First-principles data

r2SCAN+rVV10 gives the reaction O-Cr(acac)2* + H2O → O-Cr(OH)(acac)* + Hacac (co-reactant's ligand exchange; following O-H* + Cr(acac)3 → O-Cr(acac)2* + Hacac; the grafted Cr is bonded to one O and one OH of the surface) on α-cristobalite SiO2(101) with 4.9 single silanols per nm² (1.63 nm² cell) (remark: not checked against measurements) an adsorption energy before reaction (negative if bound) of -0.89 eV, a reaction energy (from the separated reactants to the separated products) of 2.09 eV, a reaction energy (from the separated reactants to the separated products, at the best site found) of 1.50 eV, a reaction energy (from the separated reactants to the adsorbed products, before desorption) of 0.20 eV and a desorption energy of the gaseous product of 1.89 eV. RPBE//r2SCAN+rVV10 gives the reaction N-SiHCl2* + N → N-SiCl2* + NH (hydrogen abstraction by a radical; following N-H* + SiHCl3 → N-SiHCl2* + HCl; the grafted Si is bonded to one NH of the surface) on β-Si3N4(0001) with 6.0 NH2 and 6.0 NH per nm² (1.50 nm² cell) (remark: not checked against measurements; no other adsorption site was searched) an adsorption energy before reaction (negative if bound) of 0.03 eV. ωB97M-V//r2SCAN+rVV10 gives the ligand transfer F* + B(CH3)3 → CH3* + BF(CH3)2, which hands CH3 to a top Ga atom (originally bonded to 3 F and 2 O) on (010) surface of fluorinated β-Ga2O3, 11.6 F atoms/nm² (1.37 nm² cell) (remark: not checked against measurements; the surface is metastable, as it has a lower form) an adsorption energy before reaction (negative if bound) of -0.56 eV, a reaction energy (from the separated reactants to the separated products) of -0.55 eV, a reaction energy (from the separated reactants to the adsorbed products, before desorption) of -1.71 eV and a desorption energy of the gaseous product of 1.16 eV. HSE06-D3(BJ)//r2SCAN+rVV10 predicts that the reaction Zn(C2H5)2(g) + H* → ZnC2H5* + C2H6(g) (exchange with a surface group; the molecule's C atom bonds to the surface group's H atom, and the rest of the molecule stays on the surface) at a surface N atom on hydrogen-terminated GaN(000-1) surface (H on three top atoms in four, 1.05 nm² cell) (remark: not checked against measurements) has an adsorption energy before reaction (negative if bound) of -1.41 eV, a reaction energy (from the separated reactants to the separated products) of -0.97 eV, a reaction energy (from the separated reactants to the adsorbed products, before desorption) of -1.31 eV and a desorption energy of the gaseous product of 0.34 eV. r2SCAN+rVV10 predicts that the reaction NH3(g) + H* → NH2* + H2(g) (exchange with a surface group; the two bonds swap partners) at a surface Si atom on hydrogen-terminated 4H-SiC(11-20) surface (1.07 nm² cell) (remark: not checked against measurements) has an adsorption energy before reaction (negative if bound) of -0.18 eV, a reaction energy (from the separated reactants to the separated products) of -0.41 eV, a reaction energy (from the separated reactants to the adsorbed products, before desorption) of -0.46 eV and a desorption energy of the gaseous product of 0.04 eV. ωB97M-V//r2SCAN+rVV10 gives the ligand transfer F* + SiBr4 → Br* + SiFBr3, which hands Br to a top Al atom (originally bonded to 3 O and 3 F) on fluorinated α-Al2O3(0001) with 15.3 F/nm² (1.37 nm² cell) (remark: not checked against measurements) an adsorption energy before reaction (negative if bound) of -0.39 eV and a reaction energy (from the separated reactants to the separated products, in the surface's lowest form found) of 0.80 eV. RPBE//r2SCAN+rVV10 gives the etch step HCl(g) → Cl (on 3 Pd) + H (on 3 Pd) (HCl breaking its H-Cl bond) on bare Pd(111) (1.05 nm² cell) (remark: not checked against measurements; its electronic state is in doubt) an adsorption energy before reaction (negative if bound) of 0.16 eV and a reaction energy (from the separated reactants to the product) of -0.62 eV. RPBE//r2SCAN+rVV10 predicts that the ligand transfer O* + Hacac → O-H* + acac*, which hands acac to a top W atom (originally bonded to 5 O) on WO3(001) (monoclinic phase, bare surface) (1.08 nm² cell) (remark: not checked against measurements) has an adsorption energy before reaction (negative if bound) of 0.13 eV. RPBE//r2SCAN+rVV10 gives the etch step (*Si)(*SiH)2SiBr + HBr(g) → (*Si)(*SiH)SiBr2 + *SiH2 (HBr breaking the Si-Si chain bond) on Si(110), with one H on each top Si atom (1.25 nm² cell) (remark: not checked against measurements) an adsorption energy before reaction (negative if bound) of 0.02 eV and a reaction energy (from the separated reactants to the product) of 1.72 eV. HSE06-D3(BJ)//r2SCAN+rVV10 gives the etch step (*Ge)(*GeH)GeBr2 + Br2(g) → (*GeH)GeBr3 + *GeBr (Br2 breaking the Ge-Ge back bond; once the site has reacted with 1 HBr) on Ge(110), with one H on each top Ge atom (1.36 nm² cell) (remark: not checked against measurements) an adsorption energy before reaction (negative if bound) of -0.49 eV and a reaction energy (from the separated reactants to the product) of -2.94 eV. rev-vdW-DF2//r2SCAN+rVV10 predicts that the etch step CCl4(g) → CCl3 (on 2 Ti) + Cl (on 1 Ti), where the CCl3 is held only through its Cl, with no bond from its C to the surface (CCl4 breaking its C-Cl bond) on bare TiC(100) (1.21 nm² cell) (remark: not checked against measurements) has an adsorption energy before reaction (negative if bound) of -0.63 eV, a reaction energy (from the separated reactants to the product) of -0.30 eV and an energy of the same dissociation (from the separated reactants to its lowest product found, which may be bonded otherwise than in the equation) of -0.83 eV. RPBE//r2SCAN+rVV10 gives the ligand transfer F* + Zn(acac)2 → acac* + ZnF(acac), which hands acac to the added Al atom (originally bonded to 5 F) on α-AlF3(01-12) with an added AlF3 monomer (1.92 nm² cell) (remark: not checked against measurements) an adsorption energy before reaction (negative if bound) of -0.23 eV and a reaction energy (from the separated reactants to the separated products, in the surface's lowest form found) of 0.78 eV. rev-vdW-DF2//r2SCAN+rVV10 gives the etch step CH3Cl(g) → CH3 (on 1 Ge) + Cl (on 1 Si) (CH3Cl breaking its C-Cl bond) on bare Si0.5Ge0.5(100), with buckled dimers (p(2×2)) (1.22 nm² cell) (remark: not checked against measurements; one random arrangement of the alloy) an adsorption energy before reaction (negative if bound) of -0.53 eV and a reaction energy (from the separated reactants to the product) of -2.44 eV. r2SCAN+rVV10 predicts that the etch step SF6(g) → 2 F (each on 2 Ru) + SF4 (on 1 Ru), where the SF4 is held only through its F, with no bond from its S to the surface (SF6 breaking its S-F bond) on bare Ru(10-10) surface (0.92 nm² cell) (remark: not checked against measurements; its electronic state is in doubt; r2SCAN+rVV10's magnetism here may be an artefact) has an adsorption energy before reaction (negative if bound) of -0.34 eV. HSE06-D3(BJ)//r2SCAN+rVV10 gives the etch step CH2F2(g) → CH2F (on 1 P) + F (on 1 Ga) (CH2F2 breaking its C-F bond) on pristine GaP(110) surface (1.25 nm² cell) (remark: not checked against measurements) an adsorption energy before reaction (negative if bound) of -0.35 eV and a reaction energy (from the separated reactants to the product) of -1.24 eV. rev-vdW-DF2//r2SCAN+rVV10 predicts that the reaction WCl5 → WCl4* + Cl* (dissociative adsorption) on unpassivated monoclinic HfO2(-111) surface (1.31 nm² cell) (remark: not checked against measurements) has an adsorption energy before reaction (negative if bound) of -3.16 eV, a reaction energy (from the separated reactants to the product) of -3.27 eV and a reaction energy (from the separated reactants to the product, at the best site found) of -3.41 eV. r2SCAN+rVV10 gives the ligand transfer F* + BCl3 → Cl* + BFCl2, which hands Cl to a top Sc atom (originally bonded to 5 F; already with 2 Cl in place of as many F) on ScF3(100) (5-fold-coordinated site) (1.62 nm² cell) (remark: not checked against measurements) an adsorption energy before reaction (negative if bound) of -1.32 eV. ωB97M-V//r2SCAN+rVV10 gives the reaction O-H* + TiCp2Cl2 → O-Ti(C5H5)2Cl* + HCl (first ligand exchange) on hydroxylated TiO2 (anatase) (001), 4.7 terminal OH/nm^2 (1.28 nm² cell) (remark: not checked against measurements) an adsorption energy before reaction (negative if bound) of -0.98 eV, a reaction energy (from the separated reactants to the separated products) of -0.42 eV, a reaction energy (from the separated reactants to the adsorbed products, before desorption) of -0.72 eV and a desorption energy of the gaseous product of 0.30 eV. r2SCAN+rVV10 gives the reaction AsH2C(CH3)3(g) + CH3* → AsHC(CH3)3* + CH4(g) (exchange with a surface group; the molecule's H atom bonds to the surface group's C atom, and the rest of the molecule stays on the surface) at a surface In atom on otherwise uncovered (110) surface of InAs (a neighbouring As bears H, 1.57 nm² cell) (remark: not checked against measurements) an adsorption energy before reaction (negative if bound) of -1.01 eV, a reaction energy (from the separated reactants to the separated products) of -1.15 eV, a reaction energy (from the separated reactants to the adsorbed products, before desorption) of -1.38 eV and a desorption energy of the gaseous product of 0.23 eV. r2SCAN+rVV10 predicts that the reaction N-Ta(NMe2)4* + N → N-Ta(NMe2)3(NMeCH2)* + NH (hydrogen abstraction by a radical; following N-H* + Ta(NMe2)5 → N-Ta(NMe2)4* + HNMe2; the grafted Ta is bonded to one N of the surface) on θ-TaN(0001), with a full layer of NH in the places of the next N (0.89 nm² cell) (remark: not checked against measurements; its electronic state is in doubt) has an adsorption energy before reaction (negative if bound) of -0.25 eV, a reaction energy (from the separated reactants to the separated products) of 0.15 eV, a reaction energy (from the separated reactants to the adsorbed products, before desorption) of -0.71 eV and a desorption energy of the gaseous product of 0.86 eV. RPBE//r2SCAN+rVV10 predicts that the etch step CH3F(g) → CH3 (on 1 Ni) + F (on 1 Ni) (CH3F breaking its C-F bond) on pristine NiO(100) surface (1.38 nm² cell) (remark: not checked against measurements; no Hubbard U) has an adsorption energy before reaction (negative if bound) of 0.15 eV and a reaction energy (from the separated reactants to the product) of 0.54 eV. r2SCAN+rVV10 gives the ligand transfer F* + NbCl5 → Cl* + NbFCl4, which hands Cl to a top Zn atom (originally bonded to 5 F) on ZnF2(110) (1.65 nm² cell) (remark: not checked against measurements) an adsorption energy before reaction (negative if bound) of -1.73 eV, a reaction energy (from the separated reactants to the adsorbed products, before desorption) of -1.82 eV and a reaction energy (from the separated reactants to the separated products, in the surface's lowest form found) of -0.50 eV. RPBE//r2SCAN+rVV10 gives the reaction CH3(g) + H* → CH4(g) (abstraction by a radical) at a surface Sn atom next to Ge on H-covered Ge(001)-2×1 (2.56 nm² cell) (remark: not checked against measurements; an electron probably moves on adsorption; the surface has already gained unpaired spins) an adsorption energy before reaction (negative if bound) of -0.48 eV. r2SCAN+rVV10 predicts that the reaction N2H4(g) → NH2* + NH2* (dissociative adsorption; NH2 goes to the Al atom and NH2 to the N atom) at two top atoms that face each other across a trough (bare Al and bare N) on pristine AlN(10-10) (1.23 nm² cell) (remark: not checked against measurements) has an adsorption energy before reaction (negative if bound) of -2.77 eV and a reaction energy (from the separated reactants to the product) of -2.27 eV. r2SCAN+rVV10 predicts that the reaction SiH2I2 → SiH2I* + I* (dissociative adsorption) on bare TiN(100) (1.16 nm² cell) (remark: not checked against measurements; its electronic state is in doubt) has an adsorption energy before reaction (negative if bound) of -2.57 eV and a reaction energy (from the separated reactants to the product) of -2.54 eV. HSE06-D3(BJ)//r2SCAN+rVV10 predicts that the etch step *Ga + *AsH2 + HCl(g) → *Ga-Cl + AsH3(g) (HCl turning AsH2 into AsH3, with its Cl going to Ga; once the site has reacted with 2 HCl) on clean In0.5Ga0.5As(110) (1.46 nm² cell) (remark: not checked against measurements; the alloy is an ordered stand-in) has an adsorption energy before reaction (negative if bound) of -0.60 eV, a reaction energy (from the separated reactants to the separated products) of -0.31 eV and a reaction energy (from the separated reactants to the adsorbed products, before desorption) of -0.06 eV. RPBE//r2SCAN+rVV10 gives the reaction O-Ga(NMe2)2* + H2O → O-Ga(NMe2)(OH)* + HNMe2 (co-reactant's ligand exchange; following O-H* + Ga(NMe2)3 → O-Ga(NMe2)2* + HNMe2; the grafted Ga is bonded to one O and one OH of the surface) on hydroxylated rutile SnO2(110) with terminal OH at 4.7 nm⁻² and bridging OH at 4.7 nm⁻² (1.29 nm² cell) (remark: not checked against measurements; a structure isn't fully relaxed; charge probably enters the slab's conduction band, so it's sensitive to the k-mesh and method; other bonds change too; sensitive to the slab's thickness; the reference surface relaxed to a lower form; the starting surface has a lower form; the surface rearranged as it relaxed) an adsorption energy before reaction (negative if bound) of 0.18 eV. rev-vdW-DF2//r2SCAN+rVV10 gives the reaction O-TaCl4* + H2O → O-TaCl3(OH)* + HCl (co-reactant's ligand exchange; following O-H* + TaCl5 → O-TaCl4* + HCl; the grafted Ta is bonded to two O of the surface; one surface proton has also moved) on hydroxylated hexagonal La2O3(0001) with a surface OH concentration of 10.0 × 10¹⁴ cm⁻² (1.20 nm² cell) (remark: not checked against measurements; that state lies past the path's highest saddle) an adsorption energy before reaction (negative if bound) of -0.76 eV. rev-vdW-DF2//r2SCAN+rVV10 predicts that the reaction O-SnI3* + H2O → O-SnI2(OH)* + HI (co-reactant's ligand exchange; following O-H* + SnI4 → O-SnI3* + HI; the grafted Sn is bonded to two O of the surface; one surface proton has also moved) on hydroxylated wurtzite ZnO(0001) with 5.6 bridging OH/nm² (1.08 nm² cell) (remark: not checked against measurements; the polar slab has an unscreened field) has an adsorption energy before reaction (negative if bound) of -1.21 eV and a reaction energy (from the separated reactants to the separated products, at the best site found) of 0.94 eV. rev-vdW-DF2//r2SCAN+rVV10 gives the reaction H2(g) + CH3* → H* + CH4(g) (exchange with a surface group; the molecule's H atom bonds to the surface group's C atom, and the rest of the molecule stays on the surface) at a surface Ga atom on otherwise clean GaSb(110) (a neighbouring Sb bears H, 1.58 nm² cell) (remark: not checked against measurements) an adsorption energy before reaction (negative if bound) of -0.06 eV, a reaction energy (from the separated reactants to the separated products) of -0.08 eV, a reaction energy (from the separated reactants to the separated products, at the best site found) of -0.31 eV, a reaction energy (from the separated reactants to the adsorbed products, before desorption) of -0.24 eV and a desorption energy of the gaseous product of 0.16 eV. HSE06-D3(BJ)//r2SCAN+rVV10 predicts that the ligand transfer F* + SiCl2(CH3)2 → Cl* + SiFCl(CH3)2, which hands Cl to a top Zr atom (originally bonded to 6 F) on β-ZrF4(-111) (1.80 nm² cell) (remark: not checked against measurements) has an adsorption energy before reaction (negative if bound) of -0.70 eV, a reaction energy (from the separated reactants to the separated products) of -0.18 eV, a reaction energy (from the separated reactants to the adsorbed products, before desorption) of -0.70 eV and a desorption energy of the gaseous product of 0.52 eV. HSE06-D3(BJ)//r2SCAN+rVV10 gives the reaction H2O → OH* + H* (dissociative adsorption) on pristine GaAs(110) surface (1.35 nm² cell) (remark: not checked against measurements) an adsorption energy before reaction (negative if bound) of -0.92 eV, a reaction energy (from the separated reactants to the product) of 0.06 eV and a reaction energy (from the separated reactants to the product, at the best site found) of -0.45 eV.